ZnLi6Mg (space group No. 123)
functional: LDA
density of states within about 0.2 eV of the Fermi energy: 0.443 states/eV per atom

rock-salt SiC (space group No. 225)
functional: rVV10
density of states within about 0.2 eV of the Fermi energy: 0.167 states/eV per atom
mean carrier speed at the Fermi energy: 5.200 10⁵ m/s
E − E(P3m1): 84.41 meV per atom

AlAg (space group No. 187)
functional: r2SCAN
density of states within about 0.2 eV of the Fermi energy: 0.217 states/eV per atom
mean carrier speed at the Fermi energy: 10.54 10⁵ m/s

PbSn6Si3 (space group No. 8), under uniaxial strain of -1.5% in the [100] direction
functional: r2SCAN+D3(BJ)
density of states within about 0.2 eV of the Fermi energy: 0.019 states/eV per atom

NiPtSi2 (space group No. 31), uniaxial strain ∥ [010]: +3%, transverse dimensions constant
functional: PBEsol
density of states within about 0.2 eV of the Fermi energy: 0.281 states/eV per atom
σ (uniaxial, tension positive): 7.812 GPa

TiZrN2 (space group No. 123), (001)-plane biaxial strain: -2.4%
functional: PBE
density of states within about 0.2 eV of the Fermi energy: 0.412 states/eV per atom
mean carrier speed at the Fermi energy: 7.302 10⁵ m/s
E_strain: 27.04 meV per atom
average of the two in-plane principal stresses (tension taken as positive): -17.35 GPa

ZnAgLa2Sb4 (space group No. 115), (001)-plane biaxial strain: -1%
functional: r2SCAN
density of states within about 0.2 eV of the Fermi energy: 0.185 states/eV per atom
E_strain: 1.946 meV per atom
average of the two in-plane principal stresses (tension taken as positive): -1.148 GPa

MoZrS4 (space group No. 10)
functional: LDA
density of states within about 0.2 eV of the Fermi energy: 0.613 states/eV per atom